Crystal & Symmetry & Case & Theory & Remark & Result \\
\hline
tetragonal Ca$_{2}$Ag$_{3}$AlSn$_{4}$ & P$\bar{4}$m2 & neutral V$_\text{Ca}$ center, 30-atom cell, μ$_{i}$ = μ$_{i}$(pure element) & DFT-PBEsol & - & ΔE$_{f}$ 2.67 eV \\
monoclinic NbMoS$_{2}$Se$_{2}$ & Pm & neutral V$_\text{S}$ center (site 3 of 4), 24-atom cell, μ$_{i}$ = μ$_{i}$(pure element) & DFT (LDA) & doubtful: it includes the strain energy of another functional's geometry & ΔE$_{f}$ 4.21 eV \\
Nb3W2Mo & P4mm & (110) surface, 9.0 Å film & optB88-vdW & - & density of states within about 0.2 eV of the Fermi energy 0.860 states/eV per atom \\
TiPtSe$_{4}$ & - & In$_\text{Ti}$ center in a sheet, 1 out of 6 & vdW-DF3-opt1 & doubtful: it includes the strain energy of another functional's geometry & substitution energy 3.10 eV \\
orthorhombic Zr$_{3}$NbN$_{3}$(110) & Cmcm & film thickness 12.6 Å & DFT-r2SCAN & - & average nearest-neighbor distance 2.174 Å; z$_{max}$ − z$_{min}$ of the slab's atomic positions 11.15 Å; minimum interatomic distance 2.096 Å \\
monoclinic Rh$_{4}$Sn$_{3}$Sb & Pm & neutral B$_\text{i}$ center, periodic cell with 32 atoms & DFT-PBEsol & - & density of states within about 0.4 eV of the Fermi energy 0.366 states/eV per atom \\
Zr5Al2Sb & Fmmm & Pb substituting for Sb, 1 in 4 & DFT (LDA) & - & density of states within about 0.4 eV of the Fermi energy 1.179 states/eV per atom \\
monoclinic Sc$_{4}$CuTe & P2$_{1}$/m & S$_\text{Te}$ center, 1 out of 4 & DFT (LDA) & - & density of states within about 0.4 eV of the Fermi energy 1.149 states/eV per atom \\
orthorhombic Hf$_{2}$Zr$_{3}$Rh$_{3}$(010) & Immm & film thickness 11.7 Å & DFT-r2SCAN & - & vacuum work function 4.01 eV \\
CsScCdBr6 & P312 & (11-20) surface, 7.0 Å film & HISS & doubtful: it includes the strain energy of another functional's geometry & specific surface energy 0.11 J/m^2 \\
orthorhombic MoCo$_{5}$Pt$_{6}$(001) & Immm & film thickness 5.7 Å & DFT-PBEsol & - & vacuum work function 5.13 eV \\
orthorhombic Sc$_{2}$InN$_{3}$(001) & Cmcm & film thickness 9.1 Å & DFT-HSE06 & - & ionization potential (IP) 4.55 eV \\